First-principles data

LiInSe2 (space group R-3m) by G0W0 from r2SCAN, before the exciton → calculated G0W0 band gap without excitonic effects 1.99 eV
rhombohedral LiMgHfNbO6 (space group R3, rhombohedral) by G0W0 from r2SCAN, before the exciton → calculated G0W0 band gap without excitonic effects 6.45 eV